With HSE, we obtain for rhombohedral CdZn$_3$S$_4$ (R3m) a ΔH$_f$ of -0.90 eV/atom.